Computed values

* ZrPt3Si2 [P6/mmm]: BEEF-vdW average volume per atom 16.6 Å³ per atom
* Cu2HgCl3I [P1]: PBEsol average volume per atom 25.7 Å³ per atom
* TiNbAl6 [C2/m]: r2SCAN electronic density of states near the Fermi level (within about 0.2 eV) 0.313 states/eV per atom
* Br2ICl [C2/m]: TPSSh calculated Eg 2.07 eV
* Ti4GaSiN2 [P-6m2]: PBEsol (remark: without LO-TO splitting) highest Γ-point phonon frequency 613 cm⁻¹
* Ti4SbN2S [P-6m2]: MACE-MPA-0 (machine-learned potential) bulk modulus 176 GPa
* NaAgPtBr6 [P312]: HSE06 calculated minimum direct band gap 2.124 eV
* CsAcSe2 [P63/mmc]: LDA average electron effective mass 0.51 m_e
* Tl3H2F [Immm], at 1.5 GPa: PBEsol (remark: doubtful) a-axis lattice constant 3.518 Å, cell length b 5.296 Å, c-axis lattice parameter 11.18 Å, mean NN distance 2.450 Å
* Sc3CuIn2Al3 [P-62m]: PET-OMAD-S (machine-learned potential) (remark: without LO-TO splitting) highest Γ-point phonon frequency 328 cm⁻¹
* PdCo8 [I4/mmm]: PBEsol+SOC electronic density of states near the Fermi level (within about 0.2 eV) 1.115 states/eV per atom, highest spin moment of any atom 1.698 Bohr magnetons, largest absolute orbital contribution to an atom's magnetic moment 0.081 Bohr magnetons
* Mg3ZnS2Te2 [C2]: r2SCAN calculated Eg 2.79 eV